DFT results

## BaSrTi2O6 in P4/mmm, P4/mmm order with 33% unlike pairs
PET-OMat-S+D3(BJ) (machine-learned potential) results
energy relative to the Fm-3m order: -6.842 meV/atom

## Ca2TiSiO6 in #123, P4/mmm order with 33% unlike pairs
LDA results
remark: doubtful: it includes the strain energy of another functional's geometry
energy relative to the Fm-3m order: 64.94 meV/atom